DFT results

ordered Ga0.6Al0.2In0.2As0.2Sb0.8 in Cm by r2SCAN+rVV10 (remark: doubtful: it includes the strain energy of another functional's geometry) -> enthalpy of mixing ΔH_mix from the Cm end members Ga3Al2AsSb4 and Ga3In2AsSb4 0.284 meV atom⁻¹
Al2GeSiO7 in Cm by PBE0@PBE -> calculated min. direct gap 6.473 eV
V2TaTiC4 in P2/c, substitutional Cr impurity at the vanadium site (site 2 of 2), 12.5% Cr by DFT (PBE) -> unit-cell edge length a 5.233 Å, b 6.071 Å, lattice parameter c 5.254 Å, ⟨d_NN⟩ (dopant site, 6-fold coordination) 2.112 Å, change in average atomic volume -0.191 %
rock-salt EuS in Fm-3m by DFT (PBEsol) -> average DOS within approximately ±0.4 eV of the Fermi level 0.853 states/eV per atom, spin polarization P close to the Fermi level 80.97 %, maximum spin magnetic moment on a single atom 6.741 μ_B
ordered Si0.5Ge0.5 in P3m1, (11-20) slab, 7.9 Å film, hydrogen-capped by DFT (PBE) -> centre-to-centre vertical distance between the film's highest and lowest atoms other than hydrogen 5.905 Å, smallest separation between two non-hydrogen atoms 2.352 Å
Al2NP in R3m, (11-20) slab, 6.9 Å film by RPBE -> conduction band minimum below the vacuum level 3.79 eV
Li5ScN2Te in P4/mmm, substitutional Ge impurity at the Sc site, 1 in 4 by DFT-LDA (remark: doubtful) -> average DOS within approximately ±0.4 eV of the Fermi level 0.106 states/eV per atom
TiVO4 in I-4m2 by HSE06 hybrid DFT -> maximum spin magnetic moment on a single atom 0.816 μ_B
ordered Na0.5Li0.5NbO3 in R3, neutral Na vacancy, 40-atom cell by DFT (PBEsol) -> avg. 1NN radial relaxation around the defect (+ outward, − inward) 0.065 Å, largest host-atom relaxation distance 0.083 Å
AgCuSn in I4/mmm, (001) slab, 19.2 Å film by DFT-LDA -> work function φ 4.69 eV
AgGaNBr in R3m, (11-20) slab, 10.0 Å film by PBE0+D3(BJ)-ATM -> calculated band gap 2.28 eV
ordered GeS0.5Se1.5, 2D form by PBEsol+D3 (remark: doubtful) -> work function φ 5.38 eV
Sn2GePb in P3m1, (11-20) surface, 9.2 Å film by DFT-LDA -> work function φ 4.29 eV
ordered Ba0.5Sr0.5FCl in Imma, (110) slab, 4.3 Å film by DFT (PBE) -> calculated band gap 5.52 eV
B2 RuAl in Pm-3m, (110) slab, 8.5 Å film by DFT (PBEsol) -> surface energy 2.53 J/m²
ordered Cd0.25Zn0.75S0.5Se0.5 in P3m1, neutral Zn vacancy (next to 4 Se), 32-atom cell, from the pure elements by DFT-LDA (remark: doubtful: it includes the strain energy of another functional's geometry) -> E_form 3.56 eV